DFT results

With rev-vdW-DF2, we obtain for c-[CCH(O)CHCHCHCH2]* + O* → c-[CCH(O)CHCHCHCH]* + OH* on Rh(211) (remark: this method missed its lab check) an activation barrier from the separately adsorbed reactants of 1.36 eV.